Simulation summary

crystal	case	method	remark	bond distance R(Cl–Si) [Å]	perpendicular height above the outermost heavy atom of the adsorbate-free substrate [Å]
bare (10-10) face of beta-Si3N4	Cl atom (in ClH2Si; bonded to Si) of reacted SiH2Cl2 (split into ClH2Si (on N) and Cl (on Si)), adsorbate coverage of 0.76 per nm²	r²SCAN+rVV10	other products may be lower	2.07	2.6